Calculated properties

A (010)-oriented surface of Cs5O6Re (C2/m) was studied in r²SCAN+rVV10, where its surface energy equals 0.34 J/m2.
A (100)-oriented surface of CdO6Pb2Te (C2/c) was studied in DFT-r2SCAN, where its surface energy equals 0.68 J/m2.
Within r²SCAN+rVV10, a (102)-oriented surface of orthorhombic barium iodide (Pnma) is found to have a surface energy of 0.31 J/m2.
Within DFT-r2SCAN, a (151)-oriented surface of GeSiTi (Cmcm) is found to have a surface energy of 1.40 J/m2.
Within r²SCAN+rVV10, a (010)-oriented surface of Cd2Na13 (P-1) is found to have a surface energy of 0.31 J/m2.
Within r²SCAN+rVV10, a (01-13)-oriented surface of HgMgSSe (P3m1) (remark: may be polar) is found to have a surface energy of 0.61 J/m2.
A (30-31)-oriented surface of Au4SrZn6 (P-6m2) was studied in DFT-r2SCAN, where its surface energy equals 0.89 J/m2.
Within r²SCAN+rVV10, the (10-2) surface of Zn3Al2Te6 (C2) is found to have a surface energy of 0.50 J/m2.